Calculated properties

1. NaZnCoH6 [P312]: HSEsol conduction-band effective mass 0.86 m₀
2. Sc2O3 [Pbca], +1.2% biaxial strain in the (100) plane: hybrid DFT (HSE06) conduction-band effective mass 2.36 m₀
3. C4H10N4Se2 [P-1], at 4 GPa: TASK conduction-band effective mass 2.17 m₀
4. PbSrAsBr [R3m], on the lattice of PbSrPBr: rev-vdW-DF2 conduction-band effective mass 0.20 m₀